First-principles data

At the B2GP-PLYP-D3(BJ)//ωB97X-D3(BJ) level, In(OSiH3)(g) + e⁻ → In(g) + SiH3O⁻(g) (remark: not checked against measurements) shows a thermochemical onset at 0 K of 1.34 eV.
At the CCSD(T)//ωB97X-D3(BJ) level, the gas-phase electron-impact dissociative ionization C2N2 + e⁻ → N⁺ + NCC + 2e⁻ (parent molecule: cyanogen) shows a thermochemical onset at 0 K of 23.05 eV.
According to r2SCAN-D4//ωB97X-D3(BJ), the gas-phase ion-pair formation e⁻ + RhMeCl → RhCl⁻ + CH3⁺ + e⁻ (remark: not checked against measurements) has a thermochemical onset at 0 K of 10.72 eV.
At the PBE0-D3(BJ)//ωB97X-D3(BJ) level, the gas-phase ion-pair formation e⁻ + TaFCl3 → TaFCl2⁺ + Cl⁻ + e⁻ (remark: not checked against measurements) shows a thermochemical onset at 0 K of 8.51 eV.
According to B2GP-PLYP-D3(BJ)//ωB97X-D3(BJ), the gas-phase dissociative ionization e⁻ + SnH2I2 → SnH2I⁺ + I + 2 e⁻ (remark: not checked against measurements) has a thermochemical onset at 0 K of 10.18 eV.
At the r2SCAN-D4//ωB97X-D3(BJ) level, the gas-phase dissociative ionization e⁻ + Zr(allyl)Cl3 → Zr(allyl)Cl2 + Cl⁺ + 2 e⁻ (remark: not checked against measurements) shows a thermochemical onset at 0 K of 17.45 eV.
At the r2SCAN-D4//ωB97X-D3(BJ) level, the gas-phase dissociative electron attachment e⁻ + Zr(MeCp)(OMe) → Zr(OMe)⁻ + MeCp (remark: not checked against measurements) shows a thermochemical onset at 0 K of 3.96 eV.
At the ωB97M-V//ωB97X-D3(BJ) level, gas-phase CF3⁺ formation via e⁻ + Zn(CF3)2 → Zn(CF3) + CF3⁺ + 2e⁻ (remark: not checked against measurements) shows a thermochemical onset at 0 K of 12.02 eV.